Computed values

Crystal & System & Theory & Remark & Activation barrier relative to the adsorbed reactant [eV] & TS energy vs. gas-phase reactant [eV] & Transition-state energy relative to that on the clean surface, both referenced to the gas phase [eV] \\
\hline
reaction Ru(EtCp)(dmpd)* → Ru(CH3C(CH)CHC(CH2)CH3)(EtCp)* + H* on Ru(10-15) precovered with 5.9 O per nm² & 1.69 nm² cell, dmpd: 2,4-dimethylpentadienyl & rev-vdW-DF2 & this method missed its lab check on clean surfaces' barriers; the layer rearranges into a higher form than its reference, and a lower one may exist; the search may have missed a lower arrangement of the layer & 0.50 & -2.62 & 1.18 \\